First-principles data

| Compound | Symmetry | Case | Theory | Remark | Result |
|---|---|---|---|---|---|
| HfTi7S8 | P-6m2 | - | PET-OMAD-S (machine-learned potential) | - | elastic constant C44 139.2 GPa; highest phonon frequency at q = 0 for the cell used in the calculation 390.7 cm⁻¹; energy relative to the composition-weighted average of TiS and HfS in their P-6m2 forms 9.479 meV atom⁻¹; isotropic Poisson ratio (VRH) 0.201; polycrystalline longitudinal sound velocity 7.220 km s⁻¹; isotropic aggregate VS 4.418 km s⁻¹ |
| Ca3TaO6 | R-3 | neutral point defect O_i, 40-atom cell, from the pure elements | MACE-MPA-0 (machine-learned potential) | - | defect formation energy -1.3 eV |
| ZrIr4Sn6 | - | (001) film, about 10 Å thick (on the ordered crystal's own axes), with Pb for the outermost Sn | HSE06 hybrid DFT | - | calculated bandgap 0.0 eV |
| Ag2WSe4 | I-42m | - | rVV10 | - | calculated bandgap 1.0 eV |
| (010)-oriented LaCo2Zn5 surface | Immm | 7.2 Å film | HSE06 hybrid DFT | - | work function 3.9 eV |
| (110)-oriented half-Heusler TiNiGe surface | - | 7.9 Å film | GW (G0W0 from r²SCAN) | doubtful | calculated bandgap 0.5 eV |
| (101)-oriented PtTe surface | P4_2/mmc | 6.8 Å film | r²SCAN+SOC | - | electronic density of states near the Fermi level (within about 0.2 eV) 0.557 states/eV per atom |
| Sc4ZnS2 | Cmcm | - | r2SCAN meta-GGA | - | electronic density of states near the Fermi level (within about 0.4 eV) 0.611 states/eV per atom |
| Zr2Nb2C3 | R-3m | neutral C vacancy (next to 6 Nb), 28-atom cell | vdW-DF3-opt2 | - | electronic density of states near the Fermi level (within about 0.4 eV) 0.476 states/eV per atom |
| (100)-oriented MnNi5 surface | Cmmm | 7.0 Å film | DFT (PBEsol) | - | electronic density of states near the Fermi level (within about 0.2 eV) 1.523 states/eV per atom; maximum site-projected spin moment 3.743 μB |
| Ta4RhGa | I422 | - | DFT (PBEsol) | - | electronic density of states near the Fermi level (within about 0.4 eV) 0.872 states/eV per atom |
| (110)-oriented Ni5Ga4Al surface | P4/mmm | 4.1 Å film | DFT (PBEsol) | - | electronic density of states near the Fermi level (within about 0.2 eV) 0.682 states/eV per atom |
| GaAl6N3P4 | R3m | neutral N vacancy (next to 3 Al and 1 Ga), 42-atom cell, from the pure elements | r2SCAN meta-GGA | - | defect formation energy 3.3 eV |
| WGa2SbO8 | Cmmm | - | DFT (PBEsol) | doubtful: two programs disagree under PBEsol | electronic density of states near the Fermi level (within about 0.4 eV) 0.114 states/eV per atom |
| La4AgIn | P4/mmm | (110) surface, 5.5 Å film | DFT (PBEsol) | - | electronic density of states near the Fermi level (within about 0.2 eV) 1.159 states/eV per atom |
| Sr2AuZn4Sn3 | C222 | - | r²SCAN+rVV10 | - | electronic density of states near the Fermi level (within about 0.4 eV) 0.298 states/eV per atom |